[HSE03] intermetallic FePd5, film, in (010) orientation,, ca. 11 Å thick, outermost palladium exchanged for copper: work function = 4.12 eV
[r²SCAN] intermetallic Co5Pt7 (Cm), Ir dopant on a Co site (IrCo) (site 4 of 5), substitution level 1/15: substitution energy = 0.42 eV